HSE06 hybrid DFT run on epsilon-Bi2O3, +3% equibiaxial strain in (100) finished: theoretical smallest direct gap = 3.352 eV, energy relative to the unstrained cell = 8.113 meV/atom, mean in-plane stress, positive in tension = 2.161 GPa; vs measured: unstrained Bi2O3 (β, tetragonal, P-421c): band gap 2.58 eV
r2SCAN50 run on Na3As-type K3As finished: theoretical smallest direct gap = 2.500 eV